{"formula": "hexagonal V₃CrP₄", "sg": "P-6m2", "xc": "r²SCAN", "heat of formation [eV atom⁻¹]": -0.74}